Computed values

r2SCAN+rVV10 predicts that the reaction Zn (adatom) + Ga (top layer) → Zn (top layer) + Ga (adatom) (an adatom's exchange into the top layer) on clean GaN(11-20) (1.14 nm² cell) has a Bader charge of the reacting Ga atom at the transition state of 0.71 e and a Bader charge of the reacting Zn atom at the transition state of 0.95 e.
PBE0-D3(BJ) gives gaseous SnH3(NEt2) a shortest Sn–H bond distance between the central atom and a ligand of 1.707 Å, a maximum centre–ligand Sn–H bond distance of 1.719 Å, a central-atom-to-ligand Sn-N distance of 2.038 Å, an intrinsic atomic orbital charge on the central Sn of 0.79 e and a q_Bader(Sn), central atom of 1.59 e.
r2SCAN + T-matrix and Boltzmann transport predicts that Zn replacing B in c-AsB (defect charge -1, concentration 1e20 cm⁻³, carrier-phonon scattering not included) (remark: this method missed its lab check on dopants that give free carriers) has an average phonon-defect scattering rate at 1.5 THz due to force-constant changes only of 0.14 ns⁻¹, an average phonon-defect scattering rate at 2 THz due to force-constant changes only of 0.47 ns⁻¹, an average phonon-defect scattering rate at 3 THz due to force-constant changes only of 3.6 ns⁻¹, an average phonon-defect scattering rate at 4 THz due to force-constant changes only of 45 ns⁻¹, an average phonon-defect scattering rate at 6 THz due to force-constant changes only of 54 ns⁻¹ and an average phonon-defect scattering rate at 8 THz due to force-constant changes only of 26 ns⁻¹.
r2SCAN+rVV10//rev-vdW-DF2 gives CN adsorbed on Si-terminated NiSi2(111) (remark: the same calculation in rev-vdW-DF2 missed its lab check) a reaction energy to form it from the gases CH₄, NH₃ and H₂ of 2.86 eV.